GGA-PBEsol gives wurtzite InP (-1.6% biaxial strain in the (11-20) plane) a lowest Γ-point phonon frequency excluding acoustic modes (imaginary reported as negative) of 46.60 1/cm. PET-MAD-S 1.6 (machine-learned potential) predicts that NbWGe2Si2 [C2/m, No. 12] has a lowest Γ-point phonon frequency excluding acoustic modes (imaginary reported as negative) of 152.5 1/cm. HSE06 gives Ga3B4P7 [I-4m2, No. 119] (at 6 GPa) a lowest Γ-point phonon frequency excluding acoustic modes (imaginary reported as negative) of 85.67 1/cm. HSE06 predicts that Al2CO [R-3m, No. 166] (+3% biaxial strain in the (11-20) plane) has a lowest Γ-point phonon frequency excluding acoustic modes (imaginary reported as negative) of 133.4 1/cm. r²SCAN gives L12 MnNi3 [Pm-3m] (+1.6% biaxial strain in the (001) plane) a lowest Γ-point phonon frequency excluding acoustic modes (imaginary reported as negative) of 202.2 1/cm. SevenNet-0 (machine-learned potential) gives ZrRuCoSi2 [I-4m2, No. 119] a lowest Γ-point phonon frequency excluding acoustic modes (imaginary reported as negative) of 122.8 1/cm. GGA-PBEsol predicts that GaAl7N8 [Cmmm, No. 65] (-2% biaxial strain in the (001) plane) has a lowest Γ-point phonon frequency excluding acoustic modes (imaginary reported as negative) of 186.1 1/cm, a directionally averaged lattice thermal conductivity κ_L at room temperature of 44.31 W/m·K and a directionally averaged lattice thermal conductivity at room temperature without isotope scattering of 44.58 W/m·K. r²SCAN predicts that antiperovskite Lu3AlC [Pm-3m, No. 221] has a lowest Γ-point phonon frequency excluding acoustic modes (imaginary reported as negative) of 85.94 1/cm. GGA-PBEsol predicts that InGa3P2Sb2 [P3m1, No. 156] (+3% biaxial strain in the (0001) plane) has a lowest Γ-point phonon frequency excluding acoustic modes (imaginary reported as negative) of 36.88 1/cm. r²SCAN predicts that LaHfNbO6 [P-31c, No. 163] (+1% biaxial strain in the (0001) plane, other dimensions held) has a lowest Γ-point phonon frequency excluding acoustic modes (imaginary reported as negative) of 64.83 1/cm, a relative permittivity ε_r (electronic contribution, averaged over directions) of 4.305, an orientationally averaged refractive index in the long-wavelength limit of 2.075 and a double refraction (n_e − n_o) of -0.192. HISS gives Zr2N2Se [P63/mmc] (-1% biaxial strain in the (0001) plane) a lowest Γ-point phonon frequency excluding acoustic modes (imaginary reported as negative) of 74.48 1/cm. HSE06 gives Co6Zn3Si2Ge [Cmmm, No. 65] a lowest Γ-point phonon frequency excluding acoustic modes (imaginary reported as negative) of 144.3 1/cm.